## tetragonal LiBSnO4 in No. 82
GW (G₀W₀@HSE06) results
calculated lowest direct band-gap energy E_dir: 6.241 eV

## monoclinic Cu3AsO2Se2 in No. 5
MACE-MPA-0 (machine-learned potential) results
remark: doubtful: the cell is unstable against strain in DFT
G_VRH: 13.00 GPa
Hill Young's modulus E_H: 36.22 GPa
ν (Hill average): 0.393
polycrystalline longitudinal elastic wave velocity v_l: 3.607 km s⁻¹
speed of sound (shear waves, polycrystal): 1.515 km s⁻¹
Θ_D (elastic): 199.6 K

## cubic gallium niobate in No. 216, +1.5% [110] uniaxial strain
r2SCAN meta-GGA results
calculated lowest direct band-gap energy E_dir: 5.605 eV

## monoclinic Ga2AlP2As in No. 8, +0.8% [100] uniaxial strain
GFN1-xTB (tight binding) results
volume: 22.5 A^3/atom